Simulation summary

We ran DFT (r2SCAN) on SrMg5Zn3 (Cmcm) and found that its ΔHf is -0.08 eV per atom.
Experimentally, PbO (phase not stated) has a formation enthalpy of -217.86 kJ/mol, or -1.129 eV/atom (298 K). When PbO (I4/m) is calculated with r²SCAN+rVV10, the ΔHf is -1.15 eV per atom.
When double perovskite BiLuSr2O6 is calculated with DFT (r2SCAN), the ΔHf is -2.67 eV per atom.
When ordered Sc3CSe1.5S0.5 (C2/m) is calculated with DFT (r2SCAN), the ΔHf is -1.62 eV per atom.
When ZnMg3CsAs3 (Pmm2) is calculated with r²SCAN+rVV10, the ΔHf is -0.72 eV per atom.
We ran DFT (r2SCAN) on Ga3Al13 (Amm2) and found that its ΔHf is 0.04 eV per atom.
We ran DFT (r2SCAN) on AlRuW (Cmcm) and found that its ΔHf is -0.43 eV per atom.
When Ru2OF5 (P3_121) is calculated with DFT (r2SCAN), the ΔHf is -1.79 eV per atom.
We ran DFT (r2SCAN) on FeHfBC (P4/nmm) and found that its ΔHf is -0.57 eV per atom.
We ran DFT (r2SCAN) on InZnIr2 (Fm-3m) and found that its ΔHf is -0.17 eV per atom.
We ran r²SCAN+U on CaNi2O4 (C2/m) and found that its ΔHf is -1.58 eV per atom.
When NpMnSe4 (P2/m) is calculated with r²SCAN+rVV10, the ΔHf is -1.03 eV per atom.
We ran r²SCAN+rVV10 on Sc2Se3 (R-3m) and found that its ΔHf is -1.89 eV per atom.
When Ba8AsN2 (C2/m) is calculated with r²SCAN+rVV10, the ΔHf is -0.58 eV per atom.
We ran DFT (r2SCAN) on InAu4Y2Ca (R-3m) and found that its ΔHf is -0.83 eV per atom.
When Pt3Sc4Ge (R-3m) is calculated with DFT (r2SCAN), the ΔHf is -1.15 eV per atom.
When K3TaS4 (Pnma) is calculated with r²SCAN+rVV10, the ΔHf is -1.48 eV per atom.
When PdRhLa2 (C2/m) is calculated with DFT (r2SCAN), the ΔHf is -0.84 eV per atom.
When ordered Hf0.8Ti0.2Ru (P4/mmm) is calculated with DFT (r2SCAN), the ΔHf is -0.84 eV per atom.
We ran r²SCAN+U on Sr8MnFe7O24 (Pm-3m) and found that its ΔHf is -2.27 eV per atom.
When Ga3RhScY2Ge2 (Amm2) is calculated with DFT (r2SCAN), the ΔHf is -0.88 eV per atom.
We ran DFT (r2SCAN) on GaZn2Au6 (C2/m) and found that its ΔHf is -0.13 eV per atom.
We ran DFT (r2SCAN) on Y6AlSe3S2 (C2/m) and found that its ΔHf is -1.82 eV per atom.
We ran DFT (r2SCAN) on LuNiSn (Pnma) and found that its ΔHf is -0.66 eV per atom.
When CrMg6O8 (Fm-3m) is calculated with r²SCAN+U, the ΔHf is -2.84 eV per atom.
When RuGa2BiO8 (Cmmm) is calculated with DFT (r2SCAN), the ΔHf is -1.41 eV per atom.
We ran r²SCAN+rVV10 on TlPbAsF6 (P3) and found that its ΔHf is -2.29 eV per atom.
When Sr3Mg4Sn4 (Immm) is calculated with DFT (r2SCAN), the ΔHf is -0.60 eV per atom.
We ran DFT (r2SCAN) on Pd12ScY3 (P4/mmm) and found that its ΔHf is -0.88 eV per atom.
When Cr3Zn3O8 (R-3m) is calculated with r²SCAN+U, the ΔHf is -2.05 eV per atom.
When Ir2Ni8Co (C2/m) is calculated with DFT (r2SCAN), the ΔHf is 0.01 eV per atom.
When C12H16AuS8 (P1) is calculated with r²SCAN+rVV10, the ΔHf is -0.03 eV per atom.